First-principles data

Task: estimate the DFT (PBEsol) result for LuPaO4 (space group I41/amd).
Answer: calculated density 10.55 g/cm3

Task: estimate the r2SCAN+rVV10 result for Rb3Au3Sb2 (space group R-3m).
Answer: calculated density 7.02 g/cm3, decomposition energy (negative if stable) -35 meV per atom and E_coh per atom 2.95 eV per atom

Task: estimate the DFT (r2SCAN) result for alpha-BaZr(PO4)2 (space group C2/m).
Answer: calculated density 3.85 g/cm3, decomposition energy (negative if stable) -13 meV per atom and E_coh per atom 6.18 eV per atom

Task: estimate the r2SCAN+rVV10 result for Li2ScIn (space group Fm-3m).
Answer: calculated density 4.05 g/cm3, decomposition energy (negative if stable) 18 meV per atom, E_coh per atom 2.84 eV per atom and DOS(EF) 0.24 per eV per atom

Q: What does DFT (r2SCAN) give for Na3Ir4Ge4 (space group I-43m)?
A: The calculated density is 8.79 g/cm3, the decomposition energy (negative if stable) is 40 meV per atom, the E_coh per atom is 4.67 eV per atom and the DOS(EF) is 0.49 per eV per atom.

Q: What does DFT (r2SCAN) give for AlSbO3 (space group R-3)?
A: The calculated density is 4.39 g/cm3, the decomposition energy (negative if stable) is -9 meV per atom and the E_coh per atom is 5.29 eV per atom.

Q: What does DFT (r2SCAN) give for TiTc3 (space group Fm-3m)?
A: The calculated density is 9.77 g/cm3, the decomposition energy (negative if stable) is 56 meV per atom, the E_coh per atom is 6.13 eV per atom and the DOS(EF) is 0.70 per eV per atom.

Q: What does DFT (r2SCAN) give for Na2NiRuAs2 (space group P21/m)?
A: The calculated density is 5.39 g/cm3, the decomposition energy (negative if stable) is 15 meV per atom, the E_coh per atom is 3.59 eV per atom and the DOS(EF) is 0.40 per eV per atom.

Task: estimate the DFT (r2SCAN) result for CaSn(BO3)2 (space group R-3).
Answer: calculated density 4.17 g/cm3, decomposition energy (negative if stable) -16 meV per atom and E_coh per atom 6.11 eV per atom
Measurements on CaSn(BO3)2 (R-3) find a density of 4.2 g/cm³ (nordenskioldine, dolomite type, measured specific gravity).

Q: What does DFT (r2SCAN) give for NaGeBr3 (space group R-3)?
A: The calculated density is 3.45 g/cm3, the decomposition energy (negative if stable) is 26 meV per atom and the E_coh per atom is 2.84 eV per atom.

Task: estimate the r2SCAN+rVV10 result for Na2VO2N (space group C2/c).
Answer: calculated density 3.01 g/cm3, decomposition energy (negative if stable) -7 meV per atom and E_coh per atom 4.84 eV per atom

Task: estimate the DFT (r2SCAN) result for K2BeSiS4 (space group C2).
Answer: calculated density 2.07 g/cm3, decomposition energy (negative if stable) 11 meV per atom and E_coh per atom 4.02 eV per atom

Q: What does DFT (r2SCAN) give for RbInO2 (space group R-3m)?
A: The calculated density is 6.22 g/cm3, the decomposition energy (negative if stable) is -53 meV per atom and the E_coh per atom is 3.94 eV per atom.

Task: estimate the DFT (r2SCAN) result for Li2WO4 (space group P212121).
Answer: calculated density 6.07 g/cm3, decomposition energy (negative if stable) 56 meV per atom and E_coh per atom 5.58 eV per atom

Task: estimate the DFT (r2SCAN) result for Pm2Pt4P3 (space group I-4m2).
Answer: calculated density 11.81 g/cm3, decomposition energy (negative if stable) -6 meV per atom and DOS(EF) 0.23 per eV per atom

Task: estimate the DFT (r2SCAN) result for Hf6TcH (space group I-4m2).
Answer: calculated density 12.94 g/cm3, decomposition energy (negative if stable) 74 meV per atom, E_coh per atom 6.03 eV per atom and DOS(EF) 0.95 per eV per atom

Q: What does DFT (PBE) give for ZrSBr (space group Pmmn)?
A: The calculated density is 3.99 g/cm3, the decomposition energy (negative if stable) is -5 meV per atom, the E_coh per atom is 5.11 eV per atom and the DOS(EF) is 0.39 per eV per atom.

Q: What does r2SCAN+rVV10 give for PbGeTeO6 (space group P312)?
A: The calculated density is 6.85 g/cm3, the decomposition energy (negative if stable) is -16 meV per atom and the E_coh per atom is 4.47 eV per atom.

Task: estimate the r2SCAN+rVV10 result for PdNb2Te6 (space group C2/m).
Answer: calculated density 7.15 g/cm3, decomposition energy (negative if stable) 7 meV per atom, E_coh per atom 4.14 eV per atom and DOS(EF) 0.25 per eV per atom

Q: What does r2SCAN+U give for Li2CaMnF6 (space group R3)?
A: The calculated density is 3.25 g/cm3.

Task: estimate the r2SCAN+rVV10 result for Rb2Ge2O5 (space group C2/c).
Answer: calculated density 4.17 g/cm3, decomposition energy (negative if stable) 13 meV per atom and E_coh per atom 4.62 eV per atom

Q: What does r2SCAN+rVV10 give for KY2CuS4 (space group Cmcm)?
A: The calculated density is 3.79 g/cm3, the decomposition energy (negative if stable) is -23 meV per atom and the E_coh per atom is 5.20 eV per atom.

Task: estimate the r2SCAN+rVV10 result for CaSnSe2 (space group I41/amd).
Answer: calculated density 4.96 g/cm3 and E_coh per atom 4.14 eV per atom

Q: What does DFT (r2SCAN) give for Be(N3)Br (space group P21/c)?
A: The calculated density is 2.52 g/cm3, the decomposition energy (negative if stable) is 304 meV per atom and the E_coh per atom is 4.15 eV per atom.